Within GFN1-xTB (tight binding), HfTiV2N4 in P2/m (+3% biaxial strain in the (001) plane) (remark: doubtful: it relaxed to a cell whose proportions differ from the given one's by over 8%) is found to have an energy relative to the unstrained structure of 15.04 meV atom⁻¹ and an average in-plane stress (tensile positive) of 8.974 GPa. Within SevenNet-0 (machine-learned potential), a nanosheet of ScSbSeTe2 (+2% biaxial strain in its plane) is found to have an energy relative to the unstrained structure of 4.197 meV atom⁻¹ and an average in-plane stress (tensile positive) of 1.079 N/m. Within PET-OMat-S (machine-learned potential), rhombohedral In3Al2As2Sb3 in R3m (-1% biaxial strain in the (0001) plane) is found to have an energy relative to the unstrained structure of 1.826 meV atom⁻¹ and an average in-plane stress (tensile positive) of -0.948 GPa. Within DFT-PBEsol, rhombohedral ordered CdSe0.5Te0.5 in R3m (+3% biaxial strain in the (0001) plane) is found to have an energy relative to the unstrained structure of 12.37 meV atom⁻¹ and an average in-plane stress (tensile positive) of 2.183 GPa. Within MACE-MPA-0+D3(BJ) (machine-learned potential), trigonal InGa3TeSe3 in P3m1 (+3% biaxial strain in the (0001) plane, other dimensions held) is found to have an energy relative to the unstrained structure of 12.85 meV atom⁻¹ and an average in-plane stress (tensile positive) of 2.370 GPa. Within PET-MAD-S 1.6 (machine-learned potential), calcite-type zinc(II) carbonate (-1.2% uniaxial strain along [0001]) is found to have an energy relative to the unstrained structure of 0.495 meV atom⁻¹ and a uniaxial stress σ (positive in tension) of -1.429 GPa. Within CHGNet 0.3.0+D3(BJ) (machine-learned potential), β-trisilicon tetranitride (+0.5% uniaxial strain along [0001]) is found to have an energy relative to the unstrained structure of 0.288 meV atom⁻¹ and a uniaxial stress σ (positive in tension) of 1.817 GPa. Within DFT-PBE, wurtzite gallium(III) phosphide in P63mc (+2% biaxial strain in the (0001) plane) is found to have an energy relative to the unstrained structure of 8.890 meV atom⁻¹ and an average in-plane stress (tensile positive) of 3.430 GPa. tetragonal gallium(III) antimonide in I-4m2 (-1.5% uniaxial strain along [110]) was studied in LAK (remark: doubtful), where its energy relative to the unstrained structure equals 1.321 meV atom⁻¹. Within rev-vdW-DF2, hexagonal ordered W0.5Mo0.5S2 in P-6m2 (-1% biaxial strain in the (0001) plane) is found to have an energy relative to the unstrained structure of 3.232 meV atom⁻¹ and an average in-plane stress (tensile positive) of -2.938 GPa. orthorhombic lead zirconate titanate 50/50 in Pmm2 (-1.2% biaxial strain in the (010) plane) was studied in PET-MAD-S 1.6 (machine-learned potential), where its energy relative to the unstrained structure equals 2.536 meV atom⁻¹ and its average in-plane stress (tensile positive) equals -2.550 GPa. Within SevenNet-0 (machine-learned potential), B2 MgAg in Pm-3m (+1.5% biaxial strain in the (111) plane, other dimensions held) is found to have an energy relative to the unstrained structure of 3.383 meV atom⁻¹ and an average in-plane stress (tensile positive) of 1.862 GPa. Within PET-OMAD-S (machine-learned potential), delafossite CuRhO2 in R-3m (+1.6% uniaxial strain along [1-100], other dimensions held) is found to have an energy relative to the unstrained structure of 1.912 meV atom⁻¹ and a uniaxial stress σ (positive in tension) of 3.274 GPa. hexagonal Sc2TaBiN4 in P-6m2 (-1.5% uniaxial strain along [1-100]) was studied in PET-OMAD-S (machine-learned potential), where its energy relative to the unstrained structure equals 2.461 meV atom⁻¹ and its uniaxial stress σ (positive in tension) equals -4.622 GPa. NiAuIn2 in P2/m (+1.5% biaxial strain in the (100) plane) was studied in DFT-PBEsol (remark: doubtful), where its energy relative to the unstrained structure equals 2.982 meV atom⁻¹. Within PET-MAD-S 1.6 (machine-learned potential), monoclinic HfZr5N6 in C2/m (+1.5% uniaxial strain along [001]) is found to have an energy relative to the unstrained structure of 2.412 meV atom⁻¹ and a uniaxial stress σ (positive in tension) of 4.240 GPa.